## Sc4GaN5 in Immm, (010) surface, 6.7 Å film
HSE06 results
computed smallest direct gap: 1.754 eV

## trigonal Ti3VC2P2 in P3m1, trigonal, (11-20) surface plane, 7.8 Å film
WC results
remark: doubtful: it includes the strain energy of another functional's geometry
surface energy: 2.67 J/m2

## tetragonal Hf5Fe2Au in I4/mcm, tetragonal
r²SCAN-L results
density of states within about 0.4 eV of the Fermi level: 0.859 states/eV per atom

## SrCaGa4 in F-43m
optB88-vdW results
remark: doubtful
density of states within about 0.4 eV of the Fermi level: 0.551 states/eV per atom

## rhombohedral NaAcPo2 in R-3m, rhombohedral, (11-20) surface plane, 9.6 Å film
SCAN results
electron affinity: 2.84 eV

## monoclinic magnesium ferrite (MgFe2O4) in P2/m, monoclinic, Sn_Fe, 1 in 8
PBEsol results
lattice constant a: 5.202 Å
lattice constant b: 3.122 Å
lattice constant c: 5.240 Å
mean distance from the doped site to its 4 nearest neighbours: 1.980 Å
change in volume per atom: 2.602 %

## trigonal MgLaNi2Si2 in P-3m1, trigonal, neutral Vac_Si, 24-atom cell
HSE06 results
density of states within about 0.4 eV of the Fermi level: 0.443 states/eV per atom

## Hf3Ta2S6Se4 in Cm
MACE-MPA-0 (machine-learned potential) results
remark: doubtful: it includes the strain energy of another functional's geometry
formation energy: -1.25 eV/atom